Computed values

a-SiO2 with an OH site density of 4.1 sites/nm², reaction O-[C4H12NSi]* + CoCp2 → O-Co(C5H5)* + [C4H12NSi]C5H5 (CoCp2 = bis(cyclopentadienyl)cobalt) at a full inhibitor layer of bis(dimethylamino)dimethylsilane (bound by SiMe2(NMe2)2 + H* → SiC4H12N* + C2H7N; 2.1 per nm²), less one molecule per cell,, slab cell with a surface area of 1.45 nm² by r²SCAN+rVV10 (remark: not checked against measurements; from a constrained structure, not a true saddle; one patch of a glass that a learned potential made; the reference layer relaxed to a lower form; the slab has a lower form) => apparent activation energy relative to the separated reactants 2.67 eV, surface reaction barrier starting from the adsorbed state 3.34 eV
clean ruthenium (0001) surface, reaction [C4H11O3P]* + Ru(PhEt)(Et-chd) → [C4H11O3P]Ru(PhEt)* + Et-chd (Ru(PhEt)(Et-chd) = (1-ethyl-1,4-cyclohexadiene)(ethylbenzene)ruthenium) at a full inhibitor layer of butylphosphonic acid (bound by BuPO3H2 → PC4H10O3* + ½ H2; 5.7 per nm²), slab cell with a surface area of 1.57 nm² by rev-vdW-DF2//r²SCAN+rVV10 (remark: not checked against measurements; crowded by its periodic images; from a constrained structure, not a true saddle; its electronic state is in doubt; the reference layer relaxed to a lower form) => surface reaction barrier starting from the adsorbed state 7.18 eV